RbCoO2 (R-3m) by r2SCAN+rVV10 => D_calc 6.20 g/cm³, E_hull (compound itself excluded from the hull) 144 meV/atom, E_coh 4.22 eV per atom; vs experimental value: RbCoO2 (orthorhombic, Pbca): density = 4.46 g/cm³ (powder, directly measured, not X-ray density)
LaI2 (P-3m1) by r2SCAN+rVV10 => exfoliation energy normalised by in-plane area 13.7 meV Å⁻²
KNaSiF6 (F-43m) by r2SCAN meta-GGA => net spin moment 0.00 μ_B/atom
CsMoTeO6 (C2) by r2SCAN meta-GGA => formation energy per atom -1.77 eV per atom
BaPdHg (P63/mmc) by r2SCAN meta-GGA => cell volume per atom 28.9 A^3/atom
32% AlN-alloyed GaN (dopant: Zn at 10^16.35/cm³, T_growth: 800 °C, anion share: 0.9, hydrogen pressure during growth: 10^−6 bar) by VASP (PBEsol with hybrid band edges) (remark: hydrogen from H2 or its compound with the anion, whichever gives it the lower chemical potential) => EA − EV 1.02 eV
CaPt (Pm-3m) by r2SCAN meta-GGA => net spin moment 0.00 μ_B/atom
Ge, doped with 10^20.02 cm⁻³ Ga, grown at 750 °C by VASP (PBEsol with hybrid band edges) => decimal logarithm of the hole number density per cubic centimetre 20.02, log10 of the compensating charge concentration in cm⁻³ 12.72, solid solubility as log10(atoms/cm³) 20.54, chemical-potential supersaturation -0.328 eV
Rb2CaHf11N16 (P-3m1) by r2SCAN meta-GGA => cell volume per atom 15.2 A^3/atom
ZrCuGe2 (P4/nmm) by r2SCAN meta-GGA => formation energy per atom -0.51 eV per atom
Zr3Al3Si4(010) surface (Cmmm) by r2SCAN meta-GGA => surface energy σ 1.83 J/m²
PdCu7 (Fm-3m) by DFT (PBE) => formation energy per atom -0.05 eV per atom
ZrRuSb (F-43m) by r2SCAN+rVV10 => D_calc 8.34 g/cm³, E_hull (compound itself excluded from the hull) 78 meV/atom, E_coh 5.78 eV per atom, D(EF) 1.31 per eV per atom
CdTe, doped with 10^18.3 cm⁻³ P, grown at 1000 °C with anion share 0.2 by HSE (33% exact exchange) with PBEsol spin-orbit shift => EA − EV 0.0498 eV
ThPt2 (I4/mmm) by r2SCAN+rVV10 => D_calc 16.57 g/cm³, E_hull (compound itself excluded from the hull) -68 meV/atom, E_coh 7.53 eV per atom, D(EF) 0.29 per eV per atom
Ca2InN(150) surface (Cmcm) by r2SCAN+rVV10 => surface energy σ 0.77 J/m²
Pt3Sn/Ir(111) slab strained by +1.5% and held at 110 °C by VASP (RPBE) => energy change of the most favourable swap with the second atomic layer 0.71 eV, CO–metal stretching vibration frequency in the atop geometry 474 cm^-1, stretching frequency ν(C–O) for top-site CO 2070 cm^-1
GaAs, doped with 10^18 cm⁻³ Be and 10^18.9 cm⁻³ S, grown at 600 °C with anion share 0.7 by VASP (PBEsol) => decimal logarithm of the hole number density per cubic centimetre 10.11, log10 of the compensating charge concentration in cm⁻³ 18.89, solid solubility as log10(atoms/cm³) 16.79, chemical-potential supersaturation 0.105 eV
Ir/GaP(110) interface with an interlayer of 2 atomic layers of Si by DFT (PBEsol) => log10 of the mid-gap state density 13.57 per eV and cm², ideal work of adhesion 2.98 J/m²
YbGa5(105) surface (I4/mmm) by r2SCAN+rVV10 => surface energy σ 0.98 J/m²
AcAlF6 (R-3), (11-20) surface by r2SCAN+rVV10 => VBM depth below vacuum 9.30 eV
BaPd5 (P6/mmm) by BEEF-vdW => formation energy per atom -0.38 eV per atom
rock-salt ScAs by r2SCAN+rVV10 => net spin moment 0.00 μ_B/atom
CsPt2Ge2 (I4/mmm) by DFT (PBE) => D_calc 7.86 g/cm³, E_hull (compound itself excluded from the hull) 140 meV/atom, E_coh 4.16 eV per atom, D(EF) 0.47 per eV per atom